## Pt3PdNi4 [P4mm], Cu substituting for Ni (site 2 of 4), 6.25% Cu
GGA-PBEsol results
electronic DOS in a window of about ±0.4 eV centered on the Fermi energy: 1.475 states/eV per atom
spin polarization around the Fermi energy: -37.54 %
total magnetic moment per cell: 15.71 μ_B
largest atomic spin magnetic moment: 0.828 μ_B

## SrPt3P [C2/m], Pd substituting for Pt (12-fold site), 1 in 18
WC results
electronic DOS in a window of about ±0.4 eV centered on the Fermi energy: 0.387 states/eV per atom

## CoLa6Te2 [P31m], neutral point defect V_La (14-fold site), 27-atom cell
vdW-DF3-opt2 results
electronic DOS in a window of about ±0.4 eV centered on the Fermi energy: 1.012 states/eV per atom

## Ra2CaPtO6 [Fm-3m]
r²SCAN+SOC results
electronic DOS in a window of about ±0.4 eV centered on the Fermi energy: 0.584 states/eV per atom